Crystal, Symmetry, Functional, Remark, Maximum zone-center phonon frequency (no LO-TO splitting) [cm⁻¹]
Cd3SnSe4, No. 121, DFT-LDA, without LO-TO splitting, 185